Calculated properties

[HSE06] Pd₃Rh₅W [Imm2, #44]: formation energy from the elements = -0.12 eV per atom